Crystal, Symmetry, Theory, Magnetic moment per atom [μ_B/atom]
Ag2IrF6, "P42/mnm, No. 136", r²SCAN, 0.00
Cs2RbMn3Cl9, "R-3m, No. 166", r²SCAN+U+rVV10, 0.00
SrCoO2Br, Cmcm, r²SCAN+U, 0.00
MgFePd6, P4/mmm, r²SCAN, 0.59
Rb4CdNp3O12, "Im-3m, No. 229", r²SCAN, 0.00
TiFeAl, "Cmcm, No. 63", r²SCAN, 0.44
Cs2CuBrCl3, I4mm, r²SCAN+rVV10, 0.14
NpSe4Cl6, "P-1, No. 2", r²SCAN+rVV10, 0.27
Sr2CuNpS5, Cmc21, r²SCAN, 0.00
V3Ni4Pt4, "Immm, No. 71", r²SCAN, 0.14
Y4Mg3Ru, "P4/mmm, No. 123", r²SCAN, 0.04
CuNiGe2O6, "C2/c, No. 15", r²SCAN+U, 0.00